DFT results

compound & system & theory & remark & Bader charge of W (ground state) [e] & Bader charge of W (with the core hole, counting its charge) [e] \\
\hline
adsorbate-free W(110) & surface W atom (bonded to 10 W, and to C and Ru of the adsorbate; 0.1 Å above the adsorbate-free surface's top heavy atom; one of 2 alike) beside intact adsorbed (2,4-dimethylpentadienyl)(ethylcyclopentadienyl)ruthenium, surface coverage 0.88 nm⁻² & r2SCAN on r2SCAN+rVV10 geometries & partly dissociated, with a bond stretched by over 18% & 0.23 & -0.36 \\